First-principles data

Formula, Symmetry, Case, Method, Remark, Result
intermetallic Ru4Pd5, No. 139, -, DFT (LDA), doubtful: it includes the strain energy of another functional's geometry, formation energy 0.14 eV per atom
silver aluminum indium selenide AgAl3In2Se8, No. 81, -, DFT-PBEsol, -, onset of strong absorption (10 per μm) 2.423 eV; reflectance at 589 nm 26.95 %; refractive index at 589 nm 3.142; extinction coefficient at 589 nm 0.222; refractive index at 193 nm 1.881; extinction coefficient at 193 nm 2.283
intermetallic Mn4Co8ZnIn3, No. 221, "+1% biaxial strain in the (110) plane, other dimensions held", DFT-PBEsol, -, "density of states within about 0.4 eV of the Fermi level 1.057 states/eV per atom; spin polarisation near the Fermi level 19.64 %; largest spin moment on one atom 3.228 μB; energy relative to the unstrained cell 3.387 meV/atom; mean in-plane stress, positive in tension 4.144 GPa"
AsSeCl, No. 11, -, HSEsol, -, computed smallest direct gap 1.625 eV; median energy of the optical transitions 4.281 eV